## slab model of the tetragonal Hf0.5Zr0.5O2 (101) surface (P42/nmc, free-standing, 5 cation layers), Miller indices referred to a 3.6 × 3.6 × 5.2 Å cell, alternating Hf and Zr planes, 1 O adsorbed as peroxide per 45 Å² cell on each surface
r2SCAN+rVV10 results
remark: not checked against measurements; the k-mesh can miss a band edge
electron affinity E_vac − EC (bulk EC, avg. of both faces): 3.42 eV

## unsupported (111) nanosheet comprising 5 cationic layers of m-HfO2 (P21/c), 1 O per face in a 49 Å² surface unit cell, each replaced with 2 F
r2SCAN+rVV10 results
remark: not checked against measurements; the k-mesh can miss a band edge
electron affinity E_vac − EC (bulk EC, avg. of both faces): 3.48 eV